Simulation summary

[PET-OMat-S (machine-learned potential)] scheelite-type BaWO4 (I41/a), +2% biaxial strain in the (001) plane: E_strained − E_unstrained = 4.065 meV atom⁻¹, average of the two in-plane principal stresses (tension taken as positive) = 1.775 GPa
[r²SCAN+D3(BJ)] zirconium(IV) sulfide (ZrS₂) (P6₃mc), [112̄0] axis strained uniaxially by +3%: E_strained − E_unstrained = 8.108 meV atom⁻¹, uniaxial stress (+ tensile, − compressive) = 3.691 GPa
[MACE-MPA-0 (machine-learned potential)] orthorhombic tridymite (silicon dioxide) (C222₁), [001] axis strained uniaxially by -2%: E_strained − E_unstrained = 1.286 meV atom⁻¹, uniaxial stress (+ tensile, − compressive) = -1.275 GPa
[r²SCAN] InGaO₃ (R3c), +1.5% (0001) biaxial strain: E_strained − E_unstrained = 6.359 meV atom⁻¹, average of the two in-plane principal stresses (tension taken as positive) = 6.090 GPa
[GGA-PBEsol] MgAg₂SnS₄ (P4̄2m), -3% (001) biaxial strain: E_strained − E_unstrained = 6.701 meV atom⁻¹, average of the two in-plane principal stresses (tension taken as positive) = -1.540 GPa
[LDA] palladium diselenide (PdSe₂) (P2₁/c), -1% (001) biaxial strain: E_strained − E_unstrained = 9.708 meV atom⁻¹, average of the two in-plane principal stresses (tension taken as positive) = -0.999 GPa
[LDA] In₂GaP₂As (I4̄m2), -1.5% (001) biaxial strain: E_strained − E_unstrained = 3.449 meV atom⁻¹, average of the two in-plane principal stresses (tension taken as positive) = -1.562 GPa
[r²SCAN] Hg₄Zn₂S₃Se₃ (P3m1), -0.75% (0001) biaxial strain: E_strained − E_unstrained = 0.787 meV atom⁻¹, average of the two in-plane principal stresses (tension taken as positive) = -0.665 GPa
[MACE-MPA-0 (machine-learned potential)] Ga₄B₂As₃Sb₃ (P3m1), +1.5% (0001) biaxial strain: E_strained − E_unstrained = 2.992 meV atom⁻¹, average of the two in-plane principal stresses (tension taken as positive) = 1.394 GPa
[PET-MAD-S 1.6 (machine-learned potential)] wurtzite aluminum antimonide, -0.75% (0001) biaxial strain: E_strained − E_unstrained = 1.228 meV atom⁻¹, average of the two in-plane principal stresses (tension taken as positive) = -0.894 GPa
[r²SCAN+D3(BJ)] TaNbO₂Br₄I₂ (Cm), ε = +1.6% along [001], all other strain components zero: E_strained − E_unstrained = 0.494 meV atom⁻¹, uniaxial stress (+ tensile, − compressive) = 0.333 GPa
[SCAN+rVV10] 3R-LaCuO₂, -1.2% (0001) biaxial strain: E_strained − E_unstrained = 3.247 meV atom⁻¹, average of the two in-plane principal stresses (tension taken as positive) = -2.385 GPa
[PET-MAD-S 1.6 (machine-learned potential)] Y₄HfZrN₆ (C2/m), -3.6% equibiaxial strain in (001), other strain components zero: E_strained − E_unstrained = 50.43 meV atom⁻¹, average of the two in-plane principal stresses (tension taken as positive) = -17.70 GPa
[LDA] caesium hexafluorobromate (CsBrF₆) (R3̄m), +0.75% (112̄0) biaxial strain: E_strained − E_unstrained = 0.242 meV atom⁻¹, average of the two in-plane principal stresses (tension taken as positive) = 0.332 GPa
[PET-OMAD-S (machine-learned potential)] zinc telluride (ZnTe), +2.25% (111) biaxial strain: E_strained − E_unstrained = 8.621 meV atom⁻¹, average of the two in-plane principal stresses (tension taken as positive) = 2.116 GPa
[PET-MAD-S 1.6 (machine-learned potential)] indium(III) phosphide (InP), -1.5% (110) biaxial strain: E_strained − E_unstrained = 4.472 meV atom⁻¹, average of the two in-plane principal stresses (tension taken as positive) = -1.881 GPa